Simulation summary

monoclinic C6H4ClNO (#4) / r²SCAN+D4 (remark: doubtful) / effective mass of electrons 4.21 m0